{"formula": "FeSi-type RuSi", "sg": "P213, cubic", "case": "point defect Br(Si)", "xc": "HSE06", "remark": "this charge state isn't settled", "distance from the Br atom to its nearest neighbour, Ru (charge +3) [Å]": 2.38, "displacement of the Br atom from the lattice site (charge +3) [Å]": 0.03, "distance from the Br atom to its nearest neighbour, Ru (charge -1) [Å]": 2.34, "displacement of the Br atom from the lattice site (charge -1) [Å]": 0.16}